First-principles data

SiC: 4H-SiC with 1 N added, and 1 C and 1 Si removed, in charge state −1, structure 9a9a6d by r2SCAN meta-GGA -> E_rel (start = 0) -0.70 eV
BaPTe3 (space group P2_1/c, monoclinic) by HSE06 hybrid DFT -> calculated band gap 1.8 eV
NiAs-type ScTe (10-11) by r2SCAN+rVV10 -> E_vac − EF 2.7 eV
YRh5 (0001) (space group P6/mmm, hexagonal) by r2SCAN+rVV10 -> surface energy σ 2.4 J/m2
Bi in a dilute Ag–Bi alloy at 250 °C and −1.5 GPa by VASP (PBE) (remark: positive pressure is hydrostatic tension) -> solute-vacancy binding energy Eb 0.321 eV, frequency prefactor 1.73 THz, log base 10 of the solute diffusivity in square centimeters per second -14.68
SmRu2Be2 (space group I4/mmm) by r2SCAN meta-GGA -> crystal density 8.10 g/cm3, energy above the convex hull of competing phases 224 meV/atom, total density of states (TDOS) at EF 0.76 per eV per atom
cubic K2SnCl6 (space group Fm-3m) by r2SCAN+rVV10 -> magnetization M 0.0 μB/atom
Gd3Sc3IrPd2 (space group P-62m, hexagonal) by DFT (PBE) -> mean atomic volume 23 A^3/atom